Calculated properties

germanium (Ge), S–S defect pair (S<sub>Ge</sub>–S<sub>Ge</sub>), at the measured lattice, charge +2, atom: Ge with 1 S at 2.39 Å and 3 Ge at 2.43 to 2.47 Å, 2.4 Å from the defect by HSE06 ΔSCF on r²SCAN geometries (remark: such values missed their lab check; one k-point can split like atoms by about 0.3 eV) -> Ge 2p BE shift vs. pristine crystal 0.98 eV
3-atom In cluster on bare C54 TiSi<sub>2</sub>, (001) face, most favorable adsorption geometry found, cluster unreacted with the surface by DFT (PBEsol) (remark: the same calculation in r2SCAN+rVV10 missed its lab check; rests on an intact structure that is metastable against reacting with the surface; the thin slab distorts; the surface is metastable, as it has a lower form) -> cluster binding energy per atom vs. separated adatoms on the surface (positive = bound) 0.21 eV, energy required to detach a single atom from the cluster onto the bare surface as an isolated adatom 0.14 eV, average binding energy per atom of the supported cluster, free-atom reference (positive = bound) 2.84 eV
hydroxylated monoclinic HfO2(-111), with 2.3 terminal OH, 2.3 bridging OH and 2.3 H2O per nm², reaction O-H* + SiH2(NEt2)2 → O-SiH2(NEt2)* + HNEt2 (first ligand exchange), 1.31 nm² cell by HSE06-D3(BJ)//r²SCAN+rVV10 (remark: not checked against measurements; other bonds change too) -> ΔE<sub>rxn</sub> from the separated reactants to the separated products -0.51 eV, reaction energy from separated reactants to adsorbed products, before desorption -0.97 eV, energy required to desorb the gaseous product 0.45 eV
Al<sub>2</sub>O<sub>3</sub> on (001)-oriented Si, O atom (bonded to 3 Al at 1.79 to 1.94 Å; 6.4 Å from the defect's centre; 2.8 Å into the amorphous Al2O3 from the interface) at an O vacancy with added 2 H (charge 0; 0.2 Å into the Si from the interface) in a stack by PBEsol ΔSCF on HSE06 geometries (remark: atoms' shifts narrowly missed their lab check; one small model of the interface; includes a wider rearrangement of the stack) -> O 1s chemical shift from the average binding energy in the bulk-like region of the amorphous Al<sub>2</sub>O<sub>3</sub> in the absence of the defect -0.41 eV, initial-state component of the O 1s binding-energy shift, referenced to the average peak position inside the pristine a-Al<sub>2</sub>O<sub>3</sub> -0.20 eV, O 1s final-state shift, referenced to the mean peak position in the interior of the pristine amorphous Al<sub>2</sub>O<sub>3</sub> -0.21 eV
otherwise clean (10-10)-oriented InN surface, reaction NH2* → NH* + H* (decomposition of an adsorbed fragment; the group's H moves to a surface N atom that is three or more bonds from its site, and its N atom bonds to a surface In atom that is two bonds from its site) at two bonded surface atoms (In-NH2 and N-H), surface supercell of 1.61 nm² by RPBE//r²SCAN+rVV10 (remark: r2SCAN+rVV10 missed its lab check on barriers; the surface rearranged as it relaxed) -> E<sub>a</sub> 1.44 eV, ΔE‡_rev 1.28 eV
aqueous conversion of [WO3(C2H4NO2)(C2H5NO2)]⁻ (distorted octahedral, singlet, ligand bound by 1 amine N and 2 carboxyl O, protonated at amine N) to [WO2(C2H4NO2)2(OH)]⁻ (octahedral, singlet, ligand bound by 2 amine N and 1 carboxyl O), balanced by liquid water; ligand, in any protonation state: glycinate by ωB97M-V/SMD//B3LYP-D4 with no outer waters (remark: not checked against measurements) -> standard-state Gibbs free energy change (25 °C) 15.1 kJ/mol
amorphous In-Ga-Zn oxide (In:Ga:Zn = 1:4:1), O atom (bonded to 1 In, 1 Ga and 2 Zn; 3.13 Å from the defect) at an O vacancy (charge +2; the missing O was bonded to 1 In, 1 Ga and 1 Zn; nearest metals Ga at 2.0 Å, Zn at 2.3 Å, In at 2.8 Å, Ga at 3.1 Å and Zn at 3.1 Å) by r2SCAN meta-GGA (remark: such values missed their lab check; a learned potential made the glass; includes a lasting rearrangement of the glass) -> C_Q(¹⁷O) 0.87 MHz, asymmetry η<sub>Q</sub> of the quadrupole coupling tensor 0.33
hafnium zirconate (HfZrO<sub>4</sub>) in No. 7, Y–Y defect pair (Y<sub>Hf</sub>–Y<sub>Zr</sub>), polar orthorhombic phase, Hf and Zr in alternate (001) planes, charge -1, spin 1/2, about C1 symmetry, nucleus: O with 2 Hf at 2.12 to 2.16 Å, 1 O at 2.36 Å and 1 Y at 2.38 Å, with the most spin by HSE06 hybrid DFT (remark: this charge is never the stable one) -> ¹⁷O isotropic hyperfine coupling constant -50.7 MHz, anisotropic part b of the ¹⁷O hyperfine interaction (A∥ = a<sub>iso</sub> + 2b) -103 MHz, ¹⁷O quadrupolar coupling constant C<sub>Q</sub> -11.3 MHz, asymmetry of the EFG tensor 0.14, net spin within the atom's Voronoi cell 0.665 electrons, s-orbital spin population in the atom's PAW sphere 0.011 electrons
amorphous InGaO_x (In/Ga = 3/1), O atom (bonded to 3 In and 1 Ga; 3.49 Å from the defect) at an O vacancy (charge 0; the missing O was bonded to 4 In; nearest metals In at 1.5 Å, In at 2.2 Å, In at 2.2 Å, In at 2.5 Å and In at 3.7 Å) by r2SCAN meta-GGA (remark: not checked against measurements; a learned potential made the glass; with the core hole its sign may differ) -> initial-state contribution to the O 1s binding energy shift from the average over O atoms in the defect-free film 0.34 eV, O 1s BE shift (initial state only, same atom, defective minus pristine) 0.12 eV
(100)-oriented Si<sub>0.5</sub>Ge<sub>0.5</sub> with a bare surface (tilted dimers, p(2×2) superstructure), Hf atom (bonded to 4 N, and to 2 Ge of the surface) of intact adsorbed Hf(NMe2)4, adsorbate coverage of 0.82 per nm² by PBEsol ΔSCF on r²SCAN+rVV10 geometries (remark: not checked against measurements; one random arrangement of the alloy; a bond of the surface opens; less sure, as electrons probably drifted into a level that the hole pulls down; less sure for a transition metal in a compound) -> ΔBE(Hf 4f7/2) vs. Hf bound to 4 N in Hf(NMe2)4(g) 0.51 eV
amorphous SnO<sub>2</sub> network, reaction Sn-O + H2O → Sn-OH + H-O of one molecule with one Sn-O bond, attack on Sn bonded to 5 O, cleaving one 1.97 Å bond to O that bridges 2 Sn at 142°, site chosen for low product energy by PBE0-D3(BJ) on r²SCAN+rVV10 geometries (remark: barely checked against measurements; a learned potential made the glass; other bonds change too; probably about 0.2 eV too low, to judge by coupled cluster on molecules; the search is unsure in glasses with a metal; the attacked bond doesn't fully break) -> barrier height ΔE‡ relative to the infinitely separated molecule and glass -0.44 eV, transition-state energy above the molecule's lowest state beside the bond 0.39 eV
amorphous InZnO_x (In/Zn = 1/2), O atom (bonded to 3 In and 1 Zn; 2.37 Å from the defect) at an O vacancy with two H 4.1 and 4.2 Å away (charge 0; as two H on metals; the missing O was bonded to 4 In; the metals nearest to the vacant site are In at 2.3 Å, In at 2.6 Å, In at 2.6 Å, In at 2.8 Å and Zn at 3.0 Å) by LAK on r²SCAN geometries (remark: such values missed their lab check; a learned potential made the glass) -> C_Q(¹⁷O) 2.60 MHz